| Compound | Space group | Case | Functional | Remark | Result | experiment |
|---|---|---|---|---|---|---|
| ordered Mg<sub>0.75</sub>Zn<sub>0.25</sub>O | C2/m | (010) surface plane, thickness t = 4.5 Å | HSE06 hybrid DFT | - | calculated band gap E<sub>g</sub> 2.07 eV | - |
| TiSi | - | (100) film, about 7 Å thick, with Hf for the outermost Ti | DFT-LDA | - | density of states within about 0.2 eV of the Fermi energy 0.573 states/eV per atom | - |
| Cd<sub>4</sub>Hg<sub>2</sub>SeS<sub>5</sub> | P3m1 | - | PBEsol0 | - | calculated band gap E<sub>g</sub> 1.73 eV | - |
| TaSnSe<sub>4</sub> | P2/m | - | PBE+D3(BJ) | - | lattice parameter along the a axis 5.909 Å; unit-cell parameter b 3.622 Å; c-axis lattice parameter 6.772 Å; crystallographic density D<sub>x</sub> 7.053 g/cc; average nearest-neighbor distance 2.620 Å; β angle of the conventional unit cell 91.27 degrees | - |
| alpha-molybdenum diboride | - | C<sub>B</sub> defect, site fraction 1/16 | r2SCAN meta-GGA | - | density of states within about 0.4 eV of the Fermi energy 0.443 states/eV per atom | - |
| InB3N4 | P-43m | - | GGA-PBE | doubtful: it includes the strain energy of another functional's geometry | mixing energy relative to BN and InN in the F-43m structure 718.2 meV per atom | - |
| beryllium (Be) | P6<sub>3</sub>/mmc | V<sub>Be</sub><sup>×</sup> defect, 36 atoms per supercell, pure elements as reference | SCAN | doubtful: it includes the strain energy of another functional's geometry | formation enthalpy 1.00 eV | Be (hcp, P63/mmc): vacancy formation energy 0.86 eV |
| calcium acetylide-I | - | (110) surface plane, thickness t = 13.5 Å | GGA-PBEsol | - | conduction band minimum below the vacuum level 3.77 eV | - |
| cubic perovskite CsCdBr3 | Pm-3m | - | rSCAN | - | effective mass of electrons 0.17 m_0 | - |
| CoPtNiAl<sub>3</sub> | C2/m | - | GGA-PBEsol | doubtful: it includes the strain energy of another functional's geometry | formation enthalpy -0.70 eV per atom | - |
| CaAg<sub>4</sub>Bi<sub>2</sub> | R-3m | Ca<sub>Bi</sub><sup>×</sup> defect, supercell size: 28 atoms | GGA-PBE | - | mean radial displacement of the defect's first coordination shell (positive outward) 0.071 Å; maximum displacement of a host atom from its unrelaxed position 0.581 Å | - |
| Cd<sub>2</sub>PCl | P3m1 | (11-20) surface plane, thickness t = 8.6 Å | SCAN | doubtful: it includes the strain energy of another functional's geometry | surface energy σ 0.23 J m-2 | - |